Calculated properties

| formula | symmetry | case | method | remark | result |
|---|---|---|---|---|---|
| scheelite-type hafnium germanate | - | Ru_{Hf}, 12.5% Ru-doped | hybrid DFT (HSE06) | doubtful: differences from other cells or methods may come from unequal k-meshes, smearings or other settings | maximum site-projected spin moment 1.396 Bohr magnetons |
| PdNi6 | R-3m | (11-20) surface, 3.8 Å film | DFT-PBEsol | - | near-Fermi-level density of states (DOS, window half-width ≈ 0.2 eV) 1.762 states/eV per atom; spin polarisation near the Fermi level -77.74 %; maximum site-projected spin moment 0.875 Bohr magnetons |
| Ti5Ga2Sn | Fmmm, #69 | Sb_{Sn}, 1/4 substitution | DFT (r2SCAN) | - | a-axis length 9.695 Å; unit-cell edge length b 9.712 Å; c-axis lattice parameter 11.65 Å; average bond length at the dopant site (10 nearest neighbors) 2.844 Å; change in average atomic volume -0.185 % |
| Ca2Ir4InGe3 | C222, #21 | Co_{Ir} (site 1 of 3), 1/12 substitution | DFT (r2SCAN) | - | ΔE_sub 1.04 eV |
| CN | Pnnm | Se substituting for C, 6.25% Se | PBE0 | - | theoretical widest band gap in the vicinity of the Fermi level 3.247 eV; theoretical energy gap between occupied and unoccupied states 3.247 eV |
| HfTaSi | P4/mbm | - | DFT (r2SCAN) | - | bulk modulus B_0 182 GPa |
| Y2PTe | R-3m, #166 | neutral V_{P}, pure-element reservoirs, 28-atom supercell | hybrid DFT (HSE06) | doubtful: it includes the strain energy of another functional's geometry | E_f 4.51 eV |
| VS | Pnma | (110) surface, 4.1 Å film | PET-OMat-S (machine-learned potential) | - | surface formation energy 1.05 J m⁻² |
| WPt3Ni | C2/c, #15 | (010) surface plane, 13.7 Å thin film | WC | - | near-Fermi-level density of states (DOS, window half-width ≈ 0.2 eV) 0.909 states/eV per atom |
| Zr2Pt2GaAl | P-6m2, #187 | - | r2SCAN+SOC | - | near-Fermi-level density of states (DOS, window half-width ≈ 0.4 eV) 0.630 states/eV per atom |
| TiAl3-type Pd3In | I4/mmm, #139 | Al_{In}, 1/8 substitution | DFT-PBEsol | - | ΔE_sub -0.57 eV |
| LiAgAl2Se4 | I-4 | neutral Ag-on-Al antisite (site 1 of 2), 32-atom cell, from the pure elements | MS0 | doubtful: it includes the strain energy of another functional's geometry | E_f 3.97 eV |